a near-interface Ge dangling bond with three Ge back-bonds at HfO2/Ge(001) (0.7 Å into the Ge from interface 2, the lower (001) face of Ge against HfO2, total charge 0, reaction: among the atoms of Ge• + HCl, a step that breaks Ge-Ge, Hf-O and O-H and forms Ge-H and Hf-Cl) was studied in RPBE (remark: one path at one site in one model; the start was held apart, and is no minimum; not checked against measurements), where its formation energy of the initial state from the neutral dangling bond and gas-phase HCl equals -0.56 eV. Within r²SCAN+rVV10, the reaction B-O + HCl → B-Cl + H-O of one molecule with one B-O bond in BSG (Si30B8O72, B:Si = 4:15) (single representative site, bond length 1.36 Å, bond angle 143° at the leaving O, nearest neighbors 3 O for the attacked B and 1 B and 1 Si for the leaving O) (remark: the glass is a bond-switching model; the highest of 2 saddles) is found to have a ZPE correction to the TS energy (relative to the gas-phase molecule and the empty glass) of 0.02 eV.